ZnMg₂S₃ in Cmc2₁ was studied in G₀W₀@r²SCAN, where its theoretical G0W0 band gap used for the scissor correction of the spectrum equals 4.97 eV and its quasi-particle gap from single-shot GW equals 4.97 eV.

rock-salt MgS (gap: G0W0, wavelength: 589, thickness: 500) was studied in G₀W₀@r²SCAN, where its theoretical G0W0 band gap used for the scissor correction of the spectrum equals 4.76 eV.